Task: estimate the r2SCAN + harmonic transition-state theory result for a Si dangling bond back-bonded to three Si atoms near the Al2O3/Si(001) interface (0.5 Å into the Si from interface 2, the lower (001) face of Si against Al2O3, total charge 0, reaction: Si-H → bare Si + H on a nearby anion) (remark: one path at one site in one model; only H's modes are counted; no tunnelling; the same calculation in HSE06 missed its lab check).
Answer: H/D KIE for the forward step at 125 °C 2.3, H/D KIE for the forward step at 400 °C 1.8, deuterium kinetic isotope effect (k_H/k_D) for the backward reaction at 125 °C 4.5 and deuterium kinetic isotope effect (k_H/k_D) for the backward reaction at 400 °C 2.5

Q: What does r2SCAN + harmonic transition-state theory give for a Si dangling bond (backed by three Si, a centre of the Pb family) near the interface of SiO2 on a Si(001) substrate (0.9 Å into the Si from interface 1, total charge 0, reaction: Si-H + HF → Si-F + H2) (remark: one path at one site in one model; only H's modes are counted; no tunnelling; not checked against measurements)?
A: The H/D KIE for the forward step at 125 °C is 3.4, the H/D KIE for the forward step at 400 °C is 2.3, the deuterium kinetic isotope effect (k_H/k_D) for the backward reaction at 125 °C is 1.9 and the deuterium kinetic isotope effect (k_H/k_D) for the backward reaction at 400 °C is 2.0.

Q: What does r2SCAN + harmonic transition-state theory give for an O vacancy near the interface of Al2O3 on As-terminated In0.5Ga0.5As(001) (5.2 Å into the amorphous Al2O3 from interface 1, the upper As-terminated (001) face of In0.5Ga0.5As against Al2O3, total charge 0, reaction: the O vacancy + H2 → 2 H on its cations) (remark: one path at one site in one model; only H's modes are counted, with one too many at the saddle; no tunnelling; not checked against measurements)?
A: The H/D KIE for the forward step at 125 °C is 1.1, the H/D KIE for the forward step at 400 °C is 1.1, the deuterium kinetic isotope effect (k_H/k_D) for the backward reaction at 125 °C is 0.9 and the deuterium kinetic isotope effect (k_H/k_D) for the backward reaction at 400 °C is 0.8.

Task: estimate the r2SCAN + harmonic transition-state theory result for a Ge dangling bond back-bonded to three Ge atoms near the GeO2/Ge(001) interface (0.9 Å into the Ge from interface 1, total charge +1, reaction: Ge-H → bare Ge + H in a nearby bond) (remark: one path at one site in one model; a carrier stays in the bands, so the reacting atoms have another charge; only H's modes are counted; no tunnelling; not checked against measurements).
Answer: H/D KIE for the forward step at 125 °C 1.8, H/D KIE for the forward step at 400 °C 1.6, deuterium kinetic isotope effect (k_H/k_D) for the backward reaction at 125 °C 1.5 and deuterium kinetic isotope effect (k_H/k_D) for the backward reaction at 400 °C 1.4

Task: estimate the r2SCAN + harmonic transition-state theory result for a Ge dangling bond (backed by two Si and one Ge) near the interface of SiO2 on relaxed Si0.5Ge0.5(001) (0.5 Å into the Si0.5Ge0.5 from interface 2, total charge 0, reaction: Ge-H + NH3 → Ge-NH2 + H2) (remark: one path at one site in one model; an end point may not be fully relaxed; the path dips below its start; only H's modes are counted; no tunnelling; not checked against measurements).
Answer: H/D KIE for the forward step at 125 °C 3.9 and H/D KIE for the forward step at 400 °C 2.4

Task: estimate the r2SCAN+rVV10 + harmonic transition-state theory result for an O vacancy near the interface of an amorphous Al2O3 layer on a MoS2 monolayer (2.1 Å into the amorphous Al2O3 from interface 1, total charge 0, reaction: the O vacancy + H2 → 2 H on its cations) (remark: one path at one site in one model; may include a change elsewhere in the stack; only H's modes are counted; no tunnelling; not checked against measurements).
Answer: H/D KIE for the forward step at 125 °C 3.0, H/D KIE for the forward step at 400 °C 2.3, deuterium kinetic isotope effect (k_H/k_D) for the backward reaction at 125 °C 2.1 and deuterium kinetic isotope effect (k_H/k_D) for the backward reaction at 400 °C 1.7

Q: What does r2SCAN + harmonic transition-state theory give for a near-interface C dangling bond with three Si neighbours in SiO2 on the polar 4H-SiC surfaces (0.8 Å into the 4H-SiC from interface 2, the C face, (000-1), of 4H-SiC against SiO2, total charge 0, reaction: C• + H2S → C-SH + H) (remark: one path at one site in one model; the bonds that change differ from those named; only H's modes are counted; no tunnelling; not checked against measurements)?
A: The H/D KIE for the forward step at 125 °C is 5.1 and the H/D KIE for the forward step at 400 °C is 2.6.

Task: estimate the r2SCAN+rVV10 + harmonic transition-state theory result for a regular O atom near the interface of amorphous Al2O3 on SnO(001) (6.1 Å into the amorphous Al2O3 from interface 2, total charge +1, reaction: O-H → H on another O, sought towards the channel's middle) (remark: one path at one site in one model; only H's modes are counted, with one too many at the saddle; no tunnelling; not checked against measurements).
Answer: H/D KIE for the forward step at 125 °C 1.5, H/D KIE for the forward step at 400 °C 1.3, deuterium kinetic isotope effect (k_H/k_D) for the backward reaction at 125 °C 1.5 and deuterium kinetic isotope effect (k_H/k_D) for the backward reaction at 400 °C 1.3